We ran optB88-vdW//rev-vdW-DF2 on the elementary step Mo(HI)N* → MoN* + HI* on the Mo/N termination of β-Mo₂N(001) (remark: this method puts whole depositions too far uphill) and found that its energy change of the surface reaction, each species adsorbed on its own is 0.22 eV.

We ran RPBE on C at the Σ7 twist grain boundary on the (111) plane of fcc Cu (one solute atom per 1.16 nm²) (remark: the same calculation in r2SCAN missed its lab check) and found that its segregation energy from interstitial solution in bulk copper to the energetically most favourable site (negative if bound) is -0.46 eV.

We ran PBEsol ΔSCF on r2SCAN+rVV10 geometries on an N atom (bonded to 2 N, and to 2 Ru of the surface) of intact adsorbed benzotriazole on 0.25 ML O(hcp)/Ru(0001)-(2×2) (coverage 0.99 per nm²) (remark: not checked against measurements) and found that its core-level N 1s binding-energy shift (relative to N bonded to 2 N in gaseous benzotriazole, after adding the adsorbate-free surface's work function) is -0.27 eV.

When a Ga atom (bonded to 4 O; 3.58 Å from the defect) at interstitial H (charge -1; as H on metal; nearest metals Ga at 1.5 Å, In at 1.9 Å, In at 3.1 Å, Ga at 3.2 Å and Ga at 3.2 Å) in amorphous ternary oxide containing indium and gallium in a mole ratio of 1 to 1 is calculated with LAK on r2SCAN geometries (remark: such values missed their lab check; a learned potential made the glass; usually not the lowest form at this charge), the nuclear quadrupole coupling constant C_Q of ⁷¹Ga is 33.6 MHz.